Computed values

When S₂SnSr [Pm, monoclinic] is calculated with DFT (r2SCAN), the computed VBM–CBM gap is 0.24 eV. When MgSSeTe₂Zn₃ [Pm, monoclinic] is calculated with hybrid DFT (HSE06), the computed VBM–CBM gap is 1.30 eV. We ran hybrid DFT (HSE06) on CaRhSn [P4/nmm, tetragonal] (remark: without LO-TO splitting) and found that its top zone-centre optical mode is 210 cm⁻¹. We ran DFT (r2SCAN) on BaInPtZn [R3m, rhombohedral] (uniaxially strained by -0.75% along [0001]) (remark: without LO-TO splitting) and found that its top zone-centre optical mode is 182 cm⁻¹. When GeMgO₈P₂ [C2/m, monoclinic] is calculated with DFT (PBEsol), the computed minimum direct band gap is 3.517 eV. When CaHfIr [P4/nmm, tetragonal] is calculated with DFT (r2SCAN), the formation energy per atom is -0.67 eV atom⁻¹. We ran DFT (PBEsol) on HfMgPtZn [F4̄3m, cubic] (15 GPa) and found that its mean atomic volume is 15.1 Å^3/atom. When I₄InNa₂Tl [P2/m, monoclinic] is calculated with DFT (r2SCAN), the m_h* (harmonic average over directions) is 0.693 m_0.